Computed values

formula; symmetry; system; functional; formation energy [eV per atom]; lab value
VO₂(M1); #14; non-spin-polarized; r²SCAN; -2.57; V2O4 (P21/c): formation enthalpy -344 kcal/mol (298 K)
PdAg₂Br₆; #163; -; r²SCAN; -0.37; -
CuMnO₅S; #12; -; r²SCAN; -1.41; -
FeB₂; #62; -; r²SCAN; -0.14; -
Li2ThP2; P-3m1; -; r2SCAN+rVV10; -1.21; -
CrF2; Pna21; -; r2SCAN+U+rVV10; -2.67; CrF2 (monoclinic, P21/c): formation enthalpy -754 kJ/mol
MgCdC₂O₆; #163; -; r²SCAN; -1.85; -
Lu7Cr5O18; P21/c; -; r2SCAN+U; -3.28; -
Os₇Hf₄Si₆; #229; -; GGA-PBE; -0.65; -
CrRb₂Se₂; #72; -; r²SCAN; -1.07; -
ZnCsSb; #194; -; r²SCAN; -0.51; -
InCaI₃; #63; -; r2SCAN+rVV10; -1.30; -